Cu2MgSnSe4 [I-4] by DFT-r2SCAN → electronic permittivity by r2SCAN 11.27
Ge₂Te₃ [C2, no. 5], temperature: 300 by r2SCAN+rVV10 → lattice thermal conductivity along c at 300 K by the Boltzmann equation in r2SCAN 0.42 W/(m K)
AlS₆Y₃ [Cmc2₁, no. 36], (131) slab by DFT-r2SCAN → surface energy 0.7 J/m2
TaVO4 [I41md] by r2SCAN+U → bulk modulus 231 GPa
BaO₁₄Ta₈ [Pbam, no. 55] by AMSET without the carriers' screening of phonons (r2SCAN's bands fitted to HSE06's, with spin-orbit coupling) → share of polar phonons in the pure crystal's scattering of holes at 600 K 91 %, ratio of the best axis's peak power factor with holes at 600 K by AMSET to the worst axis's at that doping 2.1, peak power factor with holes at 600 K by AMSET along the best axis 1.9 μW/(cm K²), conductivity with 10¹⁹ holes per cm³ at 600 K by AMSET 1 S/cm, mobility with 10¹⁹ holes per cm³ at 600 K by AMSET 1 cm²/(V s)
Al₂Te₃ (aluminium telluride) [Cc, no. 9] by phonons at Γ and the response to a field (r2SCAN) → static permittivity, as AMSET was given it 9.5, polar phonon's effective energy 26 meV
hexagonal Laves phase Be₂Mo, (11-22) slab by r2SCAN+rVV10 → work function 4.5 eV
As₂O₉Si₃ [P6₃/m, no. 176] by DFT-r2SCAN → volume 14 Å³/atom